Crystal & Symmetry & System & Method & Remark & Result & measured \\
\hline
WMo2Cr & P4mm & Re substituting for W, 1 in 8 & LDA & doubtful: it includes the strain energy of another functional's geometry & ΔE$_{sub}$ 0.1 eV & - \\
Mo2Se3Te & Pm & W substituting for Mo (next to 2 Mo, 5 Se and 1 Te), 1 in 8 & r²SCAN+D3(BJ) & - & ΔE$_{sub}$ 0.4 eV & - \\
LaAgSeTe & P2$_{1}$/c & silver-site cobalt (CoAg), 25% Co doping & B3PW91 & - & calculated widest DOS gap near the Fermi level E$_{F}$ 1.363 eV; calculated E$_{LUMO}$ − E$_{HOMO}$ 1.363 eV; net spin magnetic moment per cell 2 μ_B; maximum site-projected spin moment 1.901 μ_B & - \\
ordered Rb$_{0.2}$Na$_{0.8}$I & C2/m & (010) facet, 4.6 Å thick film & r2SCAN & - & surface energy 0.2 J/m2 & - \\
chalcopyrite cadmium tin diarsenide & - & arsenic-site oxygen (OAs), 25% O doping & r2SCAN & - & calculated E$_{LUMO}$ − E$_{HOMO}$ 0.000 eV & - \\
Mn$_{3}$FeBC$_{3}$ & Pm & - & r2SCAN & - & atomic volume 9 Å³/atom & - \\
SrGaSiH & P3m1 & gallium-site tin (SnGa), 1 out of 9 & LDA & doubtful: it includes the strain energy of another functional's geometry & ΔE$_{sub}$ 1.1 eV & - \\
RhAsS & Pmn2$_{1}$ & (010) facet, 9.4 Å thick film & HISS & - & calculated E$_{gap}$ 0.0 eV & bulk RhAsS (phase not stated): band gap = 1.2 eV \\